crystal & symmetry & functional & mean distance from Y to its 10 nearest neighbours [Å] \\
\hline
As$_{4}$Ga$_{4}$ScTa$_{2}$Y & No. 21 & DFT (PBEsol) & 2.899 \\